Computed values

(111)-oriented Si surface capped with H atoms, reaction AsH3(g) + H* → AsH2* + H2(g) (exchange with a surface group; the two bonds swap partners) at a surface Si atom, simulation cell of area 1.15 nm² by HSE06-D3(BJ)//r²SCAN+rVV10 (remark: its k-points omit Γ, so the gap may be too wide) -> computed gap of the thin slab with its surface states (before the step) 1.68 eV, highest occupied level of the slab (before the step, relative to vacuum) -5.24 eV, lowest unoccupied level of the slab (before the step, relative to vacuum) -3.56 eV, computed gap of the thin slab with its surface states (at the transition state) 1.68 eV, computed gap of the thin slab with its surface states (after the step, with any gaseous product gone) 1.68 eV, highest occupied level of the slab (after the step, with any gaseous product gone, relative to vacuum) -5.25 eV
amorphous SiO2 with 4.1 Si-CH3 per nm², etch step (*O)2Si(CH3)2 + H2O(g) → (*O)Si(CH3)2(OH) + *OH (H2O breaking the Si-O back bond), at the Si that starts bonded to O at 1.64, O at 1.65, C at 1.84 and C at 1.85 Å, whose 1.64 Å bond breaks, 1.45 nm² cell by HSE06-D3(BJ)//r²SCAN+rVV10 (remark: may include the release of crowding strain; one patch of a glass that a learned potential made; one site of one small amorphous model) -> computed gap of the thin slab with its surface states (with the products adsorbed) 6.76 eV
clean Si(001)-2×1, calculated in a cell of four dimers, neutral Ge atom on Si's site, simulation cell of area 1.18 nm² by HSE06-D3(BJ)//r²SCAN+rVV10 (remark: its k-points omit Γ, so the gap may be too wide) -> computed gap of the thin slab with its surface states (with Ge in the fourth atomic layer (between the dimer rows)) 0.82 eV, highest occupied level of the slab (with Ge in the fourth atomic layer (between the dimer rows), relative to vacuum) -5.52 eV, lowest unoccupied level of the slab (with Ge in the fourth atomic layer (between the dimer rows), relative to vacuum) -4.70 eV, computed gap of the thin slab with its surface states (with Ge in the fourth atomic layer (under a dimer row)) 0.80 eV, highest occupied level of the slab (with Ge in the fourth atomic layer (under a dimer row), relative to vacuum) -5.46 eV, lowest unoccupied level of the slab (with Ge in the fourth atomic layer (under a dimer row), relative to vacuum) -4.66 eV
amorphous Si3N4 surface with 4.3 F/nm² and 4.3 NH/nm², etch step (*N)SiF3 + FNO(g) → *N(NO) + SiF4(g) (FNO breaking the last Si-N back bond; once the site has reacted with 2 HF), Si site with initial Si-F bond lengths of 1.57, 1.58 and 1.58 Å and Si-N of 1.67 Å, cleavage of the 1.67 Å bond, 1.16 nm² surface cell by HSE06-D3(BJ)//r²SCAN+rVV10 (remark: its edge-sharing tetrahedra may be unusually reactive; one patch of a glass that a learned potential made; one site of one small amorphous model; the surface is metastable, as it has a lower form) -> computed gap of the thin slab with its surface states (after the step, with any gaseous product gone) 4.19 eV, highest occupied level of the slab (after the step, with any gaseous product gone, relative to vacuum) -7.17 eV, lowest unoccupied level of the slab (after the step, with any gaseous product gone, relative to vacuum) -2.98 eV
Ge(100)-(2×1), with one H on each dimer atom, etch step (*Ge)2(*GeH)GeF + HF(g) → (*Ge)2GeF2 + *GeH2 (HF breaking the Ge-Ge dimer bond), 1.28 nm² cell by HSE06-D3(BJ)//r²SCAN+rVV10 (remark: its k-points omit Γ, so the gap may be too wide) -> computed gap of the thin slab with its surface states (before the step) 1.75 eV, highest occupied level of the slab (before the step, relative to vacuum) -5.40 eV, lowest unoccupied level of the slab (before the step, relative to vacuum) -3.65 eV, computed gap of the thin slab with its surface states (at the transition state) 1.65 eV, computed gap of the thin slab with its surface states (with the products adsorbed) 1.83 eV